Calculated properties

Within r²SCAN, the Ta–H complex (Ta_W–H_i) in tungstenite (tungsten disulfide) (P6_3/mmc) (2H polytype, at the measured lattice, charge 0, atom: S with 2 W at 2.41 Å and 1 Ta at 2.42 Å, 2.4 Å from the defect) is found to have a ground-state Bader charge of S of -0.74 e and a change in S Bader charge relative to the perfect crystal of -0.06 e.
Within r²SCAN, an extra S atom in amorphous W2N (in one cell, at the most stable site, with nearby atoms W 2.37, W 2.40, W 2.44, W 2.54, W 2.55, N 2.61, N 2.63, W 2.71 Å away) (remark: a most stable site has a host atom moved to another place, and a lower one may have been missed; a learned potential made the glass) is found to have an AIM charge of S of -0.97 e, an estimated partial volume per S atom of 13.1 Å3 and a maximum host-atom displacement d_max (found for nitrogen) of 2.50 Å.